Computed values

Calculations on the reaction Ge-O + NH3 → Ge-NH2 + H-O of one molecule with one Ge-O bond in amorphous GeO<sub>2</sub> network (single 1.77 Å bond picked for low TS energy, attacked Ge 4-fold coordinated by O, leaving O 2-fold coordinated by Ge, bond angle at that O 114°) with r2SCAN+rVV10 (remark: this method missed its lab check on reaction energies; a learned potential made the glass) yield a ΔG of reaction at 25 °C, 1 bar per gas of -0.18 eV, a ΔG of reaction at 400 °C, 1 bar per gas of 0.45 eV and a ΔG of reaction at 900 °C, 1 bar per gas of 1.25 eV.
Calculations on the reaction Mg-O + HF → Mg-F + H-O of one molecule with one Mg-O bond in amorphous CaMgSi2O6 (at one 1.9 Å bond picked for a low transition state, with the attacked Mg bonded to 4 O, and the leaving O to 1 Si and 1 Mg at an angle of 141° to the bond) with r2SCAN+rVV10 (remark: this method missed its lab check on reaction energies; a learned potential made the glass; other bonds change too; the search is unsure in glasses with a metal; the molecule falls apart with no barrier; the attacked bond doesn't fully break) yield a ΔG of reaction at 25 °C, 1 bar per gas of -0.72 eV, a ΔG of reaction at 400 °C, 1 bar per gas of -0.13 eV and a ΔG of reaction at 900 °C, 1 bar per gas of 0.63 eV.
With r2SCAN+rVV10, we obtain for the reaction Ti-O + HCl → Ti-Cl + H-O of one molecule with one Ti-O bond in amorphous TiO<sub>2</sub> network (single typical site: bond length 2.03 Å, Ti under attack with 6 O neighbors, departing O with 3 Ti neighbors and angles to the bond of 107° and 118°) (remark: this method missed its lab check on reaction energies; a learned potential made the glass; other bonds change too; the search is unsure in glasses with a metal; the molecule splits at another bond first) a ΔG of reaction at 25 °C, 1 bar per gas of 1.85 eV, a ΔG of reaction at 400 °C, 1 bar per gas of 2.47 eV and a ΔG of reaction at 900 °C, 1 bar per gas of 3.28 eV.
Calculations on the reaction Si-O + H2S → Si-SH + H-O of one molecule with one Si-O bond in amorphous Si<sub>2</sub>N<sub>2</sub>O network (at a typical Si–O–Si linkage of 114°, breaking bond 1.64 Å, target Si bonded to 1 O and 3 N, leaving O to 2 Si) with r2SCAN+rVV10 (remark: this method missed its lab check on reaction energies; a learned potential made the glass; other bonds change too; the attacked bond doesn't fully break) yield a ΔG of reaction at 25 °C, 1 bar per gas of 3.36 eV, a ΔG of reaction at 400 °C, 1 bar per gas of 4.05 eV and a ΔG of reaction at 900 °C, 1 bar per gas of 4.95 eV.